At the r2SCAN level, intermetallic SrIrIn (P4/nmm) shows a formation energy of -0.4 eV per atom.
At the r2SCAN level, BaMnSb2 (I4/mmm) shows a formation energy of -0.8 eV per atom.
According to r2SCAN, Sc₃PdH₄ (scandium palladium hydride) (P4/mmm) has a formation energy of -0.8 eV per atom.
At the r2SCAN level, Mg3B2N4 (Pnna) shows a formation energy of -1.1 eV per atom.